First-principles data

When K2Pd3HfSe6 (space group R-3m, #166) is calculated with r2SCAN, the bulk modulus is 26 GPa.